Q: What does RPBE//r2SCAN+rVV10 give for the clean (10-10) surface of GaN following HBr adsorption to a coverage of 4.1 molecules/nm² (0.99 nm² surface cell)?
A: The vacuum-level shift ΔE_vac from the unmodified surface, with the slab-interior potential as reference is 1.19 eV.

Q: What does HSE06//r2SCAN+rVV10 give for initially bare Cu2O(111), after replacing 4.8 O per nm² by 2 Cl each (1.24 nm² surface cell) (remark: a rebuilt layer, which a real surface needn't reach)?
A: The vacuum-level shift ΔE_vac from the unmodified surface, with the slab-interior potential as reference is 0.89 eV.

Q: What does r2SCAN+rVV10 give for the (10-10) surface of AlN, capped with one NH2 per top-layer Al and one H per top-layer N, in which 4.3 NH2 per nm² have been replaced by Br (0.93 nm² surface cell)?
A: The vacuum-level shift ΔE_vac from the unmodified surface, with the slab-interior potential as reference is 0.81 eV.

Q: What does r2SCAN+rVV10 give for initially bare tetragonal SrTiO3(001), TiO2-ended, after replacing 2.5 O per nm² by 2 F each (1.21 nm² cell)?
A: The vacuum-level shift ΔE_vac from the unmodified surface, with the slab-interior potential as reference is 1.11 eV.

Q: What does r2SCAN+rVV10 give for initially bare 4H-SiC(11-20) after adsorption of 7.5 I per nm² (1.07 nm² surface cell) (remark: this method missed its lab check on level shifts)?
A: The vacuum-level shift ΔE_vac from the unmodified surface, with the slab-interior potential as reference is -0.22 eV.

Task: estimate the rev-vdW-DF2//r2SCAN+rVV10 result for amorphous HfO2 with 5.0 HBr nm⁻² adsorbed on the clean surface (1.20 nm² surface cell) (remark: a rebuilt layer, which a real surface needn't reach; one patch of a glass that a learned potential made).
Answer: vacuum-level shift ΔE_vac from the unmodified surface, with the slab-interior potential as reference 0.30 eV

Task: estimate the r2SCAN+rVV10 result for α-Al2O3(0001) (initially bare) at a coverage of 7.3 HF/nm² (1.37 nm² surface cell) (remark: a rebuilt layer, which a real surface needn't reach).
Answer: vacuum-level shift ΔE_vac from the unmodified surface, with the slab-interior potential as reference 0.84 eV

Task: estimate the rev-vdW-DF2//r2SCAN+rVV10 result for Ge(100)-(2×1) passivated with one H per dimer atom (two per dimer) at an adsorbed HCl coverage of 3.1 per nm² (1.28 nm² surface cell) (remark: a rebuilt layer, which a real surface needn't reach; r2SCAN+rVV10 missed its lab check on level shifts).
Answer: vacuum-level shift ΔE_vac from the unmodified surface, with the slab-interior potential as reference 0.88 eV